Relaxed structures from a DFT study of interstitial Na in MgZn3Se4 (P-43m)

They can include metastable forms and reference structures, such as a clean host or a free molecule. Learned potentials proposed many of the starting structures, and made any amorphous part.

A periodic cell (Mg6NaSe24Zn18, charge +1), relaxed in r2SCAN with forces of up to 0.11 eV/Å left:
49
Lattice="-5.7376 -5.7376 5.7376 -5.7376 5.7376 5.7376 -5.7376 0 -11.4751" pbc="T T T"
Se -7.237 1.48 -7.21
Zn -8.771 -2.742 -5.874
Zn -8.637 2.89 -5.752
Mg -5.772 0.035 -5.733
Se -10.037 -4.297 -4.291
Se -7.22 -1.472 -4.287
Se -10.021 1.481 -4.278
Zn -11.532 -2.901 -2.915
Zn -8.601 0.032 -2.908
Zn -2.866 0.037 -2.883
Zn -11.528 2.824 -2.881
Zn -5.629 -2.743 -2.736
Se -9.917 -1.584 -1.6
Se -7.204 -4.292 -1.46
Se -7.236 1.486 -1.486
Se -4.22 -1.392 -1.392
Se -12.975 1.44 -1.436
Se -10.109 4.18 -1.394
Mg -11.33 -0.177 -0.173
Zn -8.605 -2.897 0.015
Mg -5.783 0.041 0.018
Zn -8.618 2.837 0.033
Na -12.941 1.441 1.438
Se -10.033 -4.257 1.472
Se -7.246 -1.461 1.453
Se -1.487 -1.476 1.488
Se -12.96 -1.437 1.456
Se -10.066 1.44 1.467
Se -4.293 1.494 1.461
Se -7.245 4.262 1.476
Zn -5.792 -2.881 2.834
Zn -2.881 0.036 2.832
Zn -11.492 -2.849 2.87
Zn -8.642 -0.018 2.879
Zn -5.769 2.866 2.868
Zn -14.497 -0.131 3.001
Se -4.37 -1.387 4.186
Se -7.223 -4.254 4.271
Se -10.028 -1.475 4.27
Se -7.255 1.476 4.251
Se -4.303 4.26 4.259
Zn -8.629 -2.862 5.733
Mg -5.795 0.038 5.746
Mg -5.779 5.71 5.714
Mg -11.479 -0.029 5.761
Zn -8.608 2.847 5.77
Se -7.235 -1.462 7.202
Se -10.027 1.465 7.217
Zn -8.644 -0.019 8.611

A periodic cell (Mg6NaSe24Zn18, charge -1), relaxed in r2SCAN:
49
Lattice="-5.7376 -5.7376 5.7376 -5.7376 5.7376 5.7376 -5.7376 0 -11.4751" pbc="T T T"
Se -7.244 1.524 -7.197
Zn -8.709 -2.658 -5.841
Mg -5.714 0.039 -5.797
Zn -8.718 2.998 -5.696
Mg -11.318 5.616 -5.662
Se -10.208 -3.923 -4.44
Se -7.126 -1.476 -4.301
Se -10.016 1.393 -4.238
Zn -9.628 4.605 -3.861
Zn -11.565 -2.758 -2.85
Zn -8.542 -0.043 -2.919
Zn -2.744 0.029 -2.896
Zn -11.531 2.806 -2.8
Zn -5.635 -2.773 -2.734
Se -9.909 -1.502 -1.511
Se -4.166 -1.371 -1.459
Se -7.185 1.451 -1.488
Se -13.015 1.429 -1.374
Se -10.053 4.169 -1.379
Se -7.062 -4.139 -1.323
Mg -11.332 -0.068 -0.096
Zn -8.551 -2.844 0.049
Mg -5.739 -0.01 -0.015
Zn -8.634 2.805 0.003
Se -12.68 -1.594 1.387
Se -4.25 1.476 1.38
Se -7.209 4.232 1.41
Se -9.922 -4.321 1.45
Se -7.209 -1.407 1.511
Se -10.04 1.454 1.516
Na -13.415 1.072 1.881
Zn -2.817 0.085 2.79
Zn -5.757 2.817 2.766
Zn -11.358 -2.938 2.873
Zn -5.756 -2.858 2.868
Zn -8.619 0.022 2.914
Se -4.292 -1.33 4.131
Se -4.311 4.232 4.082
Se -7.11 -4.313 4.301
Se -9.968 -1.488 4.289
Se -7.203 1.491 4.272
Zn -8.534 -2.876 5.707
Mg -11.45 -0.019 5.738
Mg -5.736 -0.008 5.731
Zn -8.619 2.878 5.746
Se -7.267 -1.38 7.193
Se -10.03 1.501 7.201
Se -7.245 4.231 7.225
Zn -8.659 0.048 8.589

A periodic cell (Mg6NaSe24Zn18, atomic moments summing to 0.5 μB), relaxed in r2SCAN:
49
Lattice="-5.7376 -5.7376 5.7376 -5.7376 5.7376 5.7376 -5.7376 0 -11.4751" pbc="T T T"
Se -7.218 1.461 -7.238
Zn -8.717 -2.726 -5.839
Mg -5.723 0.021 -5.769
Zn -8.657 2.852 -5.779
Se -10.114 -4.163 -4.384
Se -7.145 -1.5 -4.292
Se -10.018 1.445 -4.26
Se -12.944 4.238 -4.248
Zn -9.475 4.823 -3.717
Zn -11.529 -2.843 -2.888
Zn -8.562 -0.028 -2.939
Zn -2.792 0.053 -2.924
Zn -5.698 2.836 -2.865
Zn -11.519 2.815 -2.814
Zn -5.617 -2.742 -2.661
Se -9.9 -1.554 -1.563
Se -7.217 1.456 -1.5
Se -4.145 -1.343 -1.417
Se -12.987 1.425 -1.39
Se -10.045 4.179 -1.408
Se -7.087 -4.167 -1.339
Mg -11.308 -0.104 -0.152
Zn -8.535 -2.846 0.044
Mg -5.754 0.022 -0.004
Zn -8.618 2.809 0.015
Se -9.976 -4.27 1.446
Se -12.824 -1.56 1.352
Se -4.265 1.49 1.425
Se -7.211 4.244 1.439
Se -7.216 -1.399 1.507
Se -10.071 1.465 1.503
Na -13.145 1.221 1.765
Zn -5.747 -2.844 2.845
Zn -2.852 0.038 2.794
Zn -5.759 2.843 2.826
Zn -8.643 0.024 2.9
Se -4.306 -1.366 4.178
Se -4.293 4.235 4.203
Se -7.17 -4.254 4.258
Se -10.011 -1.475 4.273
Se -7.227 1.487 4.27
Zn -8.59 -2.86 5.709
Mg -5.767 0.01 5.737
Mg -5.74 5.676 5.709
Mg -11.449 0.004 5.76
Zn -8.606 2.866 5.763
Se -7.242 -1.437 7.202
Se -9.998 1.482 7.233
Zn -8.629 0.004 8.621

A periodic cell (Mg12NaSe48Zn36, charge +1), relaxed in r2SCAN:
97
Lattice="5.7376 11.4751 5.7376 5.7376 5.7376 -11.4751 -5.7376 11.4751 -5.7376" pbc="T T T"
Zn 2.74 17.07 -14.213
Se 1.399 15.654 -12.872
Mg 5.721 11.503 -11.481
Zn 2.872 20.076 -11.467
Mg 5.731 22.972 -11.451
Zn 2.892 14.301 -11.441
Mg -0.02 17.204 -11.435
Se 4.298 9.976 -10.044
Se 1.467 12.913 -10.005
Se -1.473 15.708 -9.996
Se 4.284 15.727 -10.012
Se 1.483 18.665 -10.012
Se 4.283 21.462 -10.015
Zn 2.932 11.471 -8.656
Zn 5.74 8.596 -8.611
Zn 0.017 14.33 -8.602
Zn 5.752 14.325 -8.611
Zn 2.89 17.201 -8.612
Zn 0.014 20.074 -8.618
Zn 5.752 20.064 -8.613
Zn 2.866 22.927 -8.623
Zn 5.701 25.767 -8.624
Se 1.592 9.885 -7.331
Se 4.297 7.163 -7.232
Se 7.227 9.98 -7.227
Se -1.453 12.915 -7.179
Se 4.286 12.921 -7.213
Se 1.486 15.728 -7.222
Se 7.22 15.717 -7.224
Se 4.282 18.668 -7.215
Se 1.477 21.463 -7.219
Se 7.218 21.468 -7.22
Se 4.259 24.386 -7.21
Mg 0.174 11.295 -5.912
Zn -2.996 14.468 -5.879
Mg 5.764 11.448 -5.759
Zn 2.883 14.327 -5.759
Zn 8.609 14.316 -5.754
Mg 0.031 17.207 -5.764
Mg 5.742 17.176 -5.765
Zn 2.881 20.07 -5.754
Zn 8.614 20.06 -5.767
Mg 5.743 22.926 -5.754
Zn 2.93 8.555 -5.743
Zn 2.865 25.799 -5.75
Se 1.471 7.208 -4.296
Se -1.45 10.033 -4.287
Se 4.284 9.994 -4.289
Se -4.261 12.924 -4.285
Na -1.435 12.91 -4.302
Se 1.45 12.916 -4.293
Se 7.213 12.921 -4.286
Se -1.46 15.735 -4.282
Se 4.274 15.715 -4.284
Se 10.014 15.715 -4.288
Se 7.227 18.639 -4.31
Se 1.483 18.669 -4.285
Se 4.278 21.469 -4.277
Zn 2.894 5.764 -2.909
Zn 0.023 8.607 -2.874
Zn 2.886 11.449 -2.881
Zn 5.751 14.32 -2.888
Zn 2.919 17.234 -2.905
Zn 8.614 17.178 -2.889
Zn 5.745 20.024 -2.938
Zn 0.01 20.068 -2.89
Zn 2.87 22.925 -2.879
Zn 0.145 14.468 -2.747
Se 1.402 4.33 -1.559
Se -1.467 7.217 -1.493
Se 4.287 7.191 -1.483
Se 1.489 9.989 -1.478
Se -1.456 12.93 -1.475
Se 4.278 12.924 -1.491
Se 7.216 15.722 -1.485
Se -1.454 18.666 -1.488
Se 4.294 18.685 -1.475
Se 1.476 21.463 -1.484
Se 1.557 15.807 -1.407
Zn 2.894 8.592 -0.011
Mg 0.028 11.442 0.003
Mg 5.749 11.456 -0.015
Zn 2.912 14.304 0.017
Mg 5.755 17.193 -0.023
Zn 2.877 20.077 -0.019
Mg -0.007 22.914 -0.026
Se 1.483 7.196 1.45
Se 4.282 9.993 1.456
Se 1.48 12.927 1.458
Se 7.215 12.923 1.464
Se 4.276 15.746 1.455
Se 1.489 18.69 1.465
Zn 5.709 14.307 2.822
Zn 2.868 5.743 2.864
Zn 2.876 11.45 2.856
Zn 2.87 17.203 2.862
Se 4.28 12.921 4.251

A periodic cell (Mg6NaSe24Zn18, charge +1), relaxed in r2SCAN:
49
Lattice="-5.7376 -5.7376 5.7376 -5.7376 5.7376 5.7376 -5.7376 0 -11.4751" pbc="T T T"
Se -7.242 1.464 -7.217
Zn -8.622 -2.859 -5.846
Mg -5.668 0.077 -5.815
Zn -8.625 2.87 -5.75
Se -10.089 -4.349 -4.35
Se -7.13 -1.393 -4.344
Se -10.022 1.484 -4.282
Zn -11.591 -2.865 -2.887
Na -8.608 -2.875 -2.871
Zn -2.859 -0.005 -2.866
Zn -8.609 0.103 -2.867
Zn -11.485 2.871 -2.883
Se -12.948 1.466 -1.494
Se -7.195 1.484 -1.455
Se -10.009 4.233 -1.463
Se -4.247 -1.453 -1.445
Se -10.085 -1.395 -1.395
Mg -5.729 0.008 0.004
Zn -8.591 2.869 0.015
Zn -8.597 -2.855 0.108
Mg -11.545 0.077 0.077
Se -10.004 -4.271 1.493
Se -12.943 -1.505 1.464
Se -1.488 -1.483 1.477
Se -7.185 -1.449 1.487
Se -9.977 1.466 1.481
Se -4.268 1.473 1.461
Se -7.212 4.25 1.492
Zn -2.886 -0.003 2.843
Zn -11.468 -2.867 2.885
Zn -5.739 -2.878 2.868
Zn -14.345 -0.109 2.868
Zn -8.591 -0.002 2.889
Zn -5.738 2.844 2.869
Zn -11.371 2.877 2.887
Se -4.292 -1.448 4.248
Se -4.262 4.25 4.244
Se -7.217 -4.261 4.252
Se -9.989 -1.481 4.259
Se -12.866 1.392 4.348
Se -7.209 1.472 4.274
Zn -8.611 -2.884 5.729
Mg -5.747 0.007 5.732
Zn -8.604 2.853 5.743
Mg -5.818 5.652 5.652
Mg -11.398 -0.084 5.819
Se -7.231 -1.453 7.181
Se -9.999 1.478 7.221
Zn -8.619 -0.003 8.601

A periodic cell (Mg6NaSe24Zn18, charge +1), relaxed in r2SCAN:
49
Lattice="-5.7376 -5.7376 5.7376 -5.7376 5.7376 5.7376 -5.7376 0 -11.4751" pbc="T T T"
Se -7.211 1.448 -7.219
Zn -8.607 -2.778 -5.742
Mg -5.73 0.003 -5.74
Zn -8.604 2.784 -5.74
Se -7.188 -1.463 -4.266
Se -9.998 1.448 -4.265
Se -10.075 -4.224 -4.228
Zn -5.726 -2.859 -2.864
Zn -8.577 0.001 -2.871
Zn -2.877 -0.015 -2.879
Zn -11.41 2.929 -2.931
Zn -11.538 -2.805 -2.813
Zn -5.661 2.801 -2.811
Se -7.186 -4.25 -1.461
Se -9.963 -1.489 -1.489
Se -4.265 -1.466 -1.472
Se -12.874 1.513 -1.516
Se -7.203 1.464 -1.464
Se -9.994 4.265 -1.459
Zn -8.588 -2.873 0.016
Na -14.341 -0.003 -0.003
Mg -11.317 0.009 0.004
Mg -5.737 -0.012 -0.004
Mg -0.154 0.01 -0.012
Zn -8.585 2.869 0.001
Se -9.99 -4.281 1.455
Se -12.868 -1.514 1.509
Se -7.207 -1.465 1.468
Se -1.506 -1.49 1.48
Se -9.967 1.499 1.499
Se -4.269 1.461 1.457
Se -7.209 4.274 1.46
Zn -5.807 2.798 2.805
Zn -5.749 -2.859 2.862
Zn -8.597 -0.013 2.872
Zn -2.891 -0.001 2.86
Zn -14.327 0.009 2.959
Se -7.246 -4.24 4.234
Se -4.342 4.224 4.223
Se -9.999 -1.461 4.274
Se -4.283 -1.461 4.257
Se -7.22 1.457 4.276
Zn -8.626 -2.868 5.733
Mg -11.475 -0.005 5.735
Mg -5.742 0.003 5.732
Zn -8.622 2.862 5.719
Se -7.217 -1.469 7.19
Se -10.028 1.488 7.194
Zn -8.627 0.008 8.512

A periodic cell (Mg6NaSe24Zn18, charge +1), relaxed in HSE06:
49
Lattice="-5.7376 -5.7376 5.7376 -5.7376 5.7376 5.7376 -5.7376 0 -11.4751" pbc="T T T"
Se -7.223 -1.473 -9.986
Se -7.232 1.481 -7.209
Zn -8.771 -2.742 -5.879
Zn -8.641 2.883 -5.752
Mg -5.776 0.032 -5.73
Se -10.03 -4.297 -4.294
Se -7.218 -1.482 -4.284
Se -10.027 1.477 -4.275
Zn -11.527 -2.9 -2.916
Zn -8.603 0.024 -2.907
Zn -2.862 0.039 -2.884
Zn -11.524 2.831 -2.876
Zn -5.625 -2.744 -2.73
Se -9.929 -1.574 -1.585
Se -7.209 -4.301 -1.474
Se -7.235 1.479 -1.484
Se -4.221 -1.385 -1.392
Se -12.974 1.438 -1.44
Se -10.102 4.192 -1.391
Mg -11.343 -0.167 -0.161
Zn -8.6 -2.902 0.009
Mg -5.781 0.041 0.021
Zn -8.617 2.835 0.032
Se -7.248 -1.458 1.448
Na -12.939 1.437 1.435
Se -10.033 -4.26 1.465
Se -12.958 -1.444 1.453
Se -10.067 1.441 1.469
Se -4.294 1.497 1.461
Se -7.244 4.265 1.47
Zn -5.793 -2.878 2.83
Zn -2.882 0.039 2.833
Zn -11.491 -2.855 2.872
Zn -8.64 -0.017 2.881
Zn -5.77 2.867 2.867
Zn -14.497 -0.14 2.994
Se -4.371 -1.386 4.189
Se -7.216 -4.253 4.273
Se -10.032 -1.472 4.271
Se -7.254 1.479 4.255
Se -4.305 4.26 4.264
Zn -8.627 -2.861 5.73
Mg -5.796 0.038 5.743
Mg -5.778 5.711 5.718
Mg -11.481 -0.025 5.758
Zn -8.609 2.851 5.77
Se -7.23 -1.46 7.202
Se -10.029 1.465 7.215
Zn -8.648 -0.022 8.608

A periodic cell (Mg6NaSe24Zn18, net moment 1 μB), relaxed in HSE06:
49
Lattice="-5.7376 -5.7376 5.7376 -5.7376 5.7376 5.7376 -5.7376 0 -11.4751" pbc="T T T"
Se -7.213 1.457 -7.235
Zn -8.709 -2.719 -5.848
Mg -5.722 0.022 -5.765
Zn -8.649 2.853 -5.781
Se -10.102 -4.157 -4.384
Se -7.146 -1.5 -4.292
Se -10.016 1.442 -4.263
Se -12.949 4.237 -4.244
Zn -9.472 4.831 -3.701
Zn -11.522 -2.849 -2.885
Zn -8.562 -0.028 -2.937
Zn -2.798 0.049 -2.921
Zn -5.703 2.837 -2.859
Zn -11.518 2.811 -2.811
Zn -5.616 -2.746 -2.663
Se -9.909 -1.543 -1.556
Se -7.213 1.451 -1.493
Se -7.089 -4.18 -1.356
Se -4.152 -1.345 -1.413
Se -12.984 1.422 -1.391
Se -10.049 4.189 -1.401
Mg -11.317 -0.098 -0.142
Zn -8.537 -2.859 0.03
Mg -5.75 0.022 0.003
Zn -8.613 2.814 0.01
Se -9.981 -4.267 1.449
Se -12.824 -1.55 1.358
Se -4.267 1.494 1.428
Se -7.212 4.249 1.435
Se -7.218 -1.406 1.496
Se -10.068 1.466 1.495
Na -13.142 1.225 1.758
Zn -5.752 -2.849 2.845
Zn -2.855 0.038 2.797
Zn -5.763 2.846 2.825
Zn -8.641 0.019 2.893
Se -4.313 -1.365 4.184
Se -4.29 4.234 4.197
Se -7.171 -4.26 4.261
Se -10.012 -1.472 4.273
Se -7.228 1.486 4.267
Zn -8.59 -2.861 5.709
Mg -5.768 0.017 5.738
Mg -5.734 5.671 5.716
Mg -11.453 0.004 5.755
Zn -8.606 2.865 5.763
Se -7.233 -1.439 7.201
Se -10.001 1.481 7.231
Zn -8.628 0.002 8.613

A periodic cell (Mg6NaSe24Zn18, charge -1), relaxed in HSE06:
49
Lattice="-5.7376 -5.7376 5.7376 -5.7376 5.7376 5.7376 -5.7376 0 -11.4751" pbc="T T T"
Se -7.25 1.532 -7.198
Zn -8.716 -2.648 -5.84
Mg -5.727 0.047 -5.792
Zn -8.726 3.003 -5.698
Mg -11.313 5.608 -5.668
Se -10.199 -3.936 -4.436
Se -7.127 -1.482 -4.3
Se -10.023 1.406 -4.237
Zn -9.623 4.611 -3.835
Zn -8.544 -0.039 -2.929
Zn -2.739 0.03 -2.897
Zn -11.561 -2.762 -2.849
Zn -11.546 2.795 -2.792
Zn -5.632 -2.769 -2.733
Se -9.895 -1.509 -1.521
Se -4.159 -1.366 -1.456
Se -7.188 1.45 -1.493
Se -13.025 1.427 -1.358
Se -10.07 4.164 -1.368
Se -7.065 -4.146 -1.335
Mg -11.325 -0.07 -0.106
Zn -8.548 -2.85 0.045
Mg -5.742 -0.011 -0.012
Zn -8.63 2.803 -0.001
Se -12.677 -1.592 1.377
Se -4.25 1.475 1.384
Se -7.208 4.233 1.404
Se -9.924 -4.32 1.452
Se -7.209 -1.411 1.517
Se -10.047 1.459 1.511
Na -13.403 1.063 1.872
Zn -2.812 0.085 2.792
Zn -5.759 2.82 2.765
Zn -11.36 -2.936 2.874
Zn -5.755 -2.864 2.871
Zn -8.622 0.024 2.909
Se -4.299 -1.325 4.126
Se -7.109 -4.316 4.306
Se -9.964 -1.49 4.287
Se -7.203 1.492 4.27
Zn -8.532 -2.879 5.709
Mg -11.445 -0.016 5.734
Mg -5.74 -0.004 5.735
Zn -8.612 2.88 5.747
Se -7.27 -1.383 7.198
Se -10.026 1.503 7.198
Se -7.235 4.231 7.228
Zn -8.656 0.052 8.59
Se -10.044 -1.506 9.814

A periodic cell (Mg6NaSe24Zn18, charge +1), relaxed in DD-RSH-CAM:
49
Lattice="-5.7376 -5.7376 5.7376 -5.7376 5.7376 5.7376 -5.7376 0 -11.4751" pbc="T T T"
Se -7.211 -1.463 -9.993
Se -7.222 1.473 -7.198
Zn -8.774 -2.739 -5.884
Mg -5.781 0.026 -5.725
Zn -8.639 2.885 -5.749
Se -10.02 -4.306 -4.302
Se -7.21 -1.492 -4.292
Se -10.035 1.468 -4.282
Zn -11.522 -2.905 -2.92
Zn -8.598 0.019 -2.911
Zn -2.861 0.042 -2.884
Zn -11.527 2.828 -2.874
Zn -5.619 -2.741 -2.727
Se -9.936 -1.569 -1.579
Se -7.229 1.47 -1.477
Se -4.223 -1.37 -1.378
Se -12.967 1.429 -1.422
Se -10.117 4.194 -1.376
Mg -11.344 -0.166 -0.16
Zn -8.597 -2.907 0.004
Mg -5.782 0.043 0.022
Zn -8.619 2.831 0.035
Se -12.951 -1.428 1.446
Se -7.243 -1.449 1.437
Na -12.94 1.437 1.436
Se -10.044 -4.267 1.455
Se -10.084 1.432 1.461
Se -4.302 1.491 1.452
Se -7.236 4.275 1.459
Zn -5.795 -2.877 2.828
Zn -2.88 0.041 2.832
Zn -11.494 -2.853 2.871
Zn -8.643 -0.016 2.879
Zn -5.77 2.869 2.867
Zn -14.501 -0.147 2.998
Se -4.385 -1.371 4.192
Se -7.205 -4.262 4.284
Se -10.042 -1.463 4.279
Se -12.938 1.428 4.255
Se -7.247 1.472 4.262
Se -4.312 4.269 4.274
Zn -8.626 -2.859 5.73
Mg -5.797 0.04 5.744
Mg -5.773 5.714 5.722
Mg -11.485 -0.022 5.752
Zn -8.608 2.852 5.772
Se -7.22 -1.451 7.196
Se -10.039 1.455 7.206
Zn -8.647 -0.021 8.611

A periodic cell (Mg6NaSe24Zn18, net moment 1 μB), relaxed in DD-RSH-CAM:
49
Lattice="-5.7376 -5.7376 5.7376 -5.7376 5.7376 5.7376 -5.7376 0 -11.4751" pbc="T T T"
Se -7.202 1.447 -7.224
Zn -8.71 -2.713 -5.851
Mg -5.724 0.019 -5.76
Zn -8.646 2.854 -5.78
Se -10.091 -4.169 -4.386
Se -7.134 -1.507 -4.299
Se -10.023 1.435 -4.267
Se -12.938 4.245 -4.251
Zn -9.469 4.833 -3.692
Zn -11.516 -2.853 -2.885
Zn -8.559 -0.033 -2.942
Zn -2.798 0.051 -2.925
Zn -5.708 2.841 -2.858
Zn -11.52 2.81 -2.804
Zn -5.613 -2.746 -2.659
Se -9.914 -1.536 -1.548
Se -7.209 1.441 -1.486
Se -7.096 -4.204 -1.372
Se -4.155 -1.33 -1.401
Se -12.977 1.412 -1.373
Se -10.053 4.204 -1.389
Mg -11.316 -0.099 -0.14
Zn -8.536 -2.868 0.024
Mg -5.751 0.023 0.003
Zn -8.613 2.815 0.011
Se -9.995 -4.272 1.441
Se -12.819 -1.531 1.355
Se -4.275 1.488 1.419
Se -7.204 4.258 1.424
Se -7.215 -1.398 1.485
Se -10.083 1.461 1.486
Na -13.139 1.226 1.755
Zn -5.754 -2.849 2.842
Zn -2.854 0.04 2.795
Zn -5.764 2.847 2.824
Zn -8.645 0.022 2.891
Se -4.327 -1.352 4.187
Se -4.297 4.242 4.202
Se -7.163 -4.268 4.27
Se -10.021 -1.463 4.281
Se -7.22 1.477 4.276
Zn -8.589 -2.86 5.709
Mg -11.459 0.005 5.748
Mg -5.768 0.019 5.741
Mg -5.731 5.673 5.716
Zn -8.606 2.865 5.765
Se -7.223 -1.433 7.196
Se -10.011 1.47 7.221
Zn -8.626 0.004 8.615

A periodic cell (Mg6NaSe24Zn18, charge -1), relaxed in DD-RSH-CAM:
49
Lattice="-5.7376 -5.7376 5.7376 -5.7376 5.7376 5.7376 -5.7376 0 -11.4751" pbc="T T T"
Se -7.242 1.525 -7.183
Zn -8.717 -2.643 -5.843
Mg -5.73 0.048 -5.786
Zn -8.727 3.007 -5.702
Mg -11.309 5.605 -5.672
Se -10.189 -3.954 -4.433
Se -7.115 -1.486 -4.308
Se -10.029 1.401 -4.243
Zn -9.614 4.623 -3.817
Zn -8.542 -0.043 -2.935
Zn -2.738 0.031 -2.899
Zn -11.557 -2.766 -2.847
Zn -11.547 2.793 -2.787
Zn -5.629 -2.768 -2.729
Se -9.9 -1.502 -1.513
Se -7.184 1.439 -1.486
Se -4.163 -1.353 -1.445
Se -10.077 4.181 -1.356
Se -7.071 -4.169 -1.348
Se -13.017 1.418 -1.339
Mg -11.324 -0.07 -0.103
Zn -8.548 -2.858 0.04
Mg -5.744 -0.011 -0.012
Zn -8.63 2.803 -0.002
Se -9.936 -4.327 1.445
Se -12.675 -1.573 1.376
Se -4.258 1.467 1.373
Se -7.202 4.242 1.392
Se -7.205 -1.405 1.506
Se -10.058 1.455 1.502
Na -13.397 1.066 1.87
Zn -2.811 0.09 2.791
Zn -5.764 2.816 2.761
Zn -11.365 -2.933 2.877
Zn -5.758 -2.866 2.87
Zn -8.624 0.026 2.908
Se -4.312 -1.313 4.127
Se -7.099 -4.327 4.316
Se -9.972 -1.481 4.296
Se -7.195 1.483 4.28
Zn -8.53 -2.88 5.708
Mg -11.451 -0.015 5.728
Mg -5.739 -0.005 5.738
Zn -8.613 2.88 5.747
Se -7.262 -1.377 7.193
Se -10.037 1.494 7.187
Se -7.226 4.24 7.222
Zn -8.653 0.057 8.591
Se -10.053 -1.5 9.81
